Calculated properties

substitutional nitrogen (N_O) near the interface in an amorphous HfO2-on-InGa3Zn2O8 stack, both layers amorphous (site in the amorphous InGa3Zn2O8 film, 2.3 Å off interface 1, bonds to 2 gallium and 1 indium) was studied in HSE06 hybrid DFT (remark: one site in one model; a metastable level; the glass itself may hold the carrier; includes a wider rearrangement of the stack; not converged with the cell's size; its depth differs with its charge; this method missed its lab check), where its E_t − E_v (+4/+3), a-InGa3Zn2O8 equals 2.37 eV, its E_c − E(+4/+3), amorphous InGa3Zn2O8 equals 0.49 eV, its E_t − E_v (+4/+3), a-HfO2 equals 1.88 eV, its E_c − E(+4/+3), amorphous HfO2 equals 3.67 eV and its E_t − E_v (+4/0), a-InGa3Zn2O8 equals 2.31 eV. Within TASK, substitutional tungsten (W_Ga) near the interface in an amorphous Al2O3-on-InGa3Zn2O8 stack, both layers amorphous (z = 6.4 Å into amorphous InGa3Zn2O8, with z = 0 at interface 1) (remark: one site in one model; the glass itself may hold the carrier; includes a wider rearrangement of the stack; an unsure charge correction) is found to have an E_t − E_v (+3/+2), a-InGa3Zn2O8 of 2.01 eV.